First-principles data

Formula & System & Method & Result \\
\hline
gaseous Zn(SiMe3) & name: (trimethylsilyl)zinc & ωB97X-D3(BJ) & R_Zn–Si 2.522 Å \\
gaseous [Zn(SiMe3)2]2 & - & PBE0-D3(BJ) & Zn-L bond length (L bound through Si) 2.400 Å; partial charge on the central Zn from IAO population analysis 0.90 e; Bader partial charge on the Zn centre 0.18 e; M–M distance, where M is the central atom 2.559 Å \\